formula & system & functional & remark & stable net charge for E_F anywhere between E_v and E_c of bixbyite In2O3 [e] \\
\hline
an O vacancy with added F near the interface of amorphous Al2O3 on bixbyite In2O3(001) & 1.9 Å into the amorphous Al2O3 from interface 1 & r2SCAN & one site in one model; shallow levels aren't counted & 1 \\